Simulation summary

Formula; Symmetry; Functional; Formation energy from the elements [eV per atom]
Li2ThGeSe4; P2/m, No. 10; LDA; -1.17